First-principles data

crystal	symmetry	method	pressure derivative of the band gap [meV/GPa]	theoretical slope of E<sub>g</sub> versus the natural logarithm of volume [eV]	theoretical dE_g^dir/d ln V [eV]	bulk modulus of elasticity [GPa]
C<sub>12</sub>H<sub>8</sub>N<sub>2</sub>NaO<sub>8</sub>P	No. 2	r2SCAN+rVV10	-38.3	0.72	0.59	18.8